DFT results

Crystal; Symmetry; Method; Remark; Result; experiment
NbMoN2; P-3m1; PET-OMAD-S (machine-learned potential); -; "polycrystalline shear modulus in the Voigt-Reuss-Hill approximation 201.8 GPa; Young's modulus E in the Hill approximation 502.9 GPa; highest Γ-point phonon frequency of the simulation cell 595.2 1/cm; VRH Poisson's ratio 0.246; isotropic aggregate VP 8.237 km/s; transverse acoustic velocity vT in polycrystalline form 4.782 km/s"; -
tetragonal K₂O₆SbTa; P4/mmm; SevenNet-l3i5 (machine-learned potential); -; "polycrystalline shear modulus in the Voigt-Reuss-Hill approximation 112.9 GPa; Young's modulus E in the Hill approximation 274.6 GPa; VRH Poisson's ratio 0.216; isotropic aggregate VP 7.163 km/s; transverse acoustic velocity vT in polycrystalline form 4.310 km/s; Debye temperature from elastic wave velocities 603.0 K"; -
rhombohedral AsFe₆Ge; R3̄m; PET-OMat-S (machine-learned potential); -; "polycrystalline shear modulus in the Voigt-Reuss-Hill approximation 67.10 GPa; Young's modulus E in the Hill approximation 176.6 GPa; single-crystal elastic constant C11 266.9 GPa; single-crystal elastic constant C12 117.1 GPa; single-crystal elastic constant C13 95.24 GPa; single-crystal elastic constant C33 292.2 GPa"; -
delta-WN; P-6m2; PET-MAD-S 1.6 (machine-learned potential); -; "polycrystalline shear modulus in the Voigt-Reuss-Hill approximation 133.8 GPa; Young's modulus E in the Hill approximation 356.2 GPa; single-crystal elastic constant C11 556.0 GPa; single-crystal elastic constant C12 207.9 GPa; single-crystal elastic constant C13 251.5 GPa; single-crystal elastic constant C33 633.6 GPa"; WN (phase not stated): Young's modulus = 390 GPa (single crystal)
Sc3BiO6; R3; GGA-PBEsol; -; "polycrystalline shear modulus in the Voigt-Reuss-Hill approximation 68.16 GPa; Young's modulus E in the Hill approximation 178.6 GPa; single-crystal elastic constant C11 278.6 GPa; single-crystal elastic constant C12 142.8 GPa; single-crystal elastic constant C13 102.1 GPa"; -
tetragonal C₂GeSn₃; I4̄m2; PET-MAD-S 1.6 (machine-learned potential); -; "polycrystalline shear modulus in the Voigt-Reuss-Hill approximation 16.98 GPa; Young's modulus E in the Hill approximation 47.53 GPa; single-crystal elastic constant C11 158.5 GPa; single-crystal elastic constant C12 29.02 GPa; single-crystal elastic constant C13 52.26 GPa; single-crystal elastic constant C33 128.7 GPa"; -
face-centered cubic La; -; MACE-MPA-0 (machine-learned potential); -; "polycrystalline shear modulus in the Voigt-Reuss-Hill approximation 16.61 GPa; Young's modulus E in the Hill approximation 40.20 GPa; single-crystal elastic constant C11 36.64 GPa; single-crystal elastic constant C12 16.38 GPa; single-crystal elastic constant C44 23.14 GPa; VRH Poisson's ratio 0.210"; "C11 = 34.5 GPa (fcc, single crystal, 298 K, metastable fcc phase), C12 = 20.4 GPa (fcc, single crystal, 298 K, metastable fcc phase), C44 = 18 GPa (fcc, single crystal, 298 K, metastable fcc phase), Poisson's ratio = 0.28 (fcc, polycrystal, derived from measured elastic moduli); La (dhcp, P63/mmc): shear modulus = 14.9 GPa, Young's modulus = 38 GPa"
monoclinic IrMoSe₂Te₂; P2/m; MACE-MPA-0 (machine-learned potential); -; "polycrystalline shear modulus in the Voigt-Reuss-Hill approximation 42.26 GPa; Young's modulus E in the Hill approximation 110.5 GPa"; -
tetragonal AlInN₂; P4/mmm; GGA-PBEsol; -; "polycrystalline shear modulus in the Voigt-Reuss-Hill approximation 136.7 GPa; Young's modulus E in the Hill approximation 337.4 GPa; single-crystal elastic constant C11 421.7 GPa; single-crystal elastic constant C12 64.85 GPa; single-crystal elastic constant C13 148.2 GPa"; -
Zn2GaAl3O8; Cm; SevenNet-0 (machine-learned potential); -; "polycrystalline shear modulus in the Voigt-Reuss-Hill approximation 57.33 GPa; Young's modulus E in the Hill approximation 155.1 GPa; VRH Poisson's ratio 0.353; isotropic aggregate VP 7.317 km/s; transverse acoustic velocity vT in polycrystalline form 3.488 km/s; Debye temperature from elastic wave velocities 536.7 K"; -
Ta2ZrCN2; Pm; MACE-MPA-0 (machine-learned potential); -; "polycrystalline shear modulus in the Voigt-Reuss-Hill approximation 93.93 GPa; Young's modulus E in the Hill approximation 249.8 GPa"; -
R8 Si; R3̄; spline MEAM (force field); doubtful: this method may have relaxed the cell to another structure than the given one; "polycrystalline shear modulus in the Voigt-Reuss-Hill approximation 108.1 GPa; Young's modulus E in the Hill approximation 277.3 GPa; E − E(diamond structure) 75.50 meV/atom; VRH Poisson's ratio 0.283; calculated Vickers hardness (empirical relation) 16.32 GPa; isotropic aggregate VP 11.42 km/s"; "Si (Fd-3m): shear modulus = 63.7 GPa (300 K), Poisson's ratio = 0.27 (single crystal, in (100) plane), microindentation hardness = 1150 kgf/mm², longitudinal speed of sound = 9.04 km/s; Si (diamond, Fd-3m): Young's modulus = 160 GPa"
hexagonal Co₃PbSi₂Ti₃; P6̄2m; MACE-MPA-0 (machine-learned potential); -; "polycrystalline shear modulus in the Voigt-Reuss-Hill approximation 44.29 GPa; Young's modulus E in the Hill approximation 119.6 GPa; single-crystal elastic constant C11 162.8 GPa; single-crystal elastic constant C12 92.90 GPa; single-crystal elastic constant C13 135.2 GPa; single-crystal elastic constant C33 198.2 GPa"; -
Mn2Ni4MgSi; R-3m; SevenNet-l3i5 (machine-learned potential); -; "polycrystalline shear modulus in the Voigt-Reuss-Hill approximation 32.25 GPa; Young's modulus E in the Hill approximation 89.05 GPa; single-crystal elastic constant C11 225.4 GPa; single-crystal elastic constant C12 104.4 GPa; single-crystal elastic constant C13 77.52 GPa; single-crystal elastic constant C33 169.5 GPa"; -
cubic In₃La; Pm3̄m; rev-vdW-DF2; -; "polycrystalline shear modulus in the Voigt-Reuss-Hill approximation 28.60 GPa; Young's modulus E in the Hill approximation 72.57 GPa; single-crystal elastic constant C11 86.68 GPa; single-crystal elastic constant C12 35.07 GPa; single-crystal elastic constant C44 30.63 GPa; VRH Poisson's ratio 0.269"; -
monoclinic BiInLi₂S₄; C2/m; PET-MAD-S 1.6+D3(BJ) (machine-learned potential); -; "polycrystalline shear modulus in the Voigt-Reuss-Hill approximation 32.31 GPa; Young's modulus E in the Hill approximation 79.75 GPa; VRH Poisson's ratio 0.234; isotropic aggregate VP 4.345 km/s; transverse acoustic velocity vT in polycrystalline form 2.560 km/s; Debye temperature from elastic wave velocities 313.2 K"; -